Computed values

Q: What does HSE give for the point defect P_Al in aluminum nitride (AlN) (charge -3, spin 1/2, about C1 symmetry, nucleus: Al with 4 N at 1.85 to 1.90 Å, 4.67 Å from the atom with the most spin) (remark: this charge is never the stable one; the isotropic part lacks core polarization)?
A: The a_iso(²⁷Al) is 12.1 MHz and the b(²⁷Al) = (A∥ − A_iso)/2 is 1.14 MHz.